Simulation summary

When CoMn2O5(OH) (P21) is calculated with r²SCAN+rVV10, the total magnetic moment per atom is 0.00 μ_B/atom.

We ran r²SCAN+rVV10 on O6Sn2VW (P1, #1) and found that its D_calc is 6.32 g cm⁻³, its energy relative to competing phases is 73 meV per atom and its cohesive energy (E_coh) is 5.74 eV/atom.

When Al6TiV (P4/mmm, #123) is calculated with r²SCAN, the D_calc is 3.60 g cm⁻³, the energy relative to competing phases is 8 meV per atom, the cohesive energy (E_coh) is 4.24 eV/atom and the total density of states (TDOS) at EF is 0.32 per eV per atom.

We ran r²SCAN on GeLuOs (P-62m, #189) and found that its volume per atom is 17.9 Å^3/atom.

When KCuF4 (I4/mcm) is calculated with r²SCAN, the D_calc is 3.23 g cm⁻³, the energy relative to competing phases is 44 meV per atom and the cohesive energy (E_coh) is 3.53 eV/atom.

We ran r²SCAN on CdCuF7Na2 (Imma, #74) and found that its largest atomic magnetic moment is 1.16 Bohr magnetons, its magnetisation μ0M is 0.00 T and its energy of the lowest non-ferromagnetic order relative to the ferromagnetic state is -182 meV per magnetic atom.

When KLiS (P213) is calculated with HSE, the computed minimum vertical gap between the valence and conduction bands is 3.94 eV.

We ran r²SCAN+U on ordered ZrMoI2.5Cl4.5 (P1, #1) and found that its computed minimum vertical gap between the valence and conduction bands is 2.15 eV.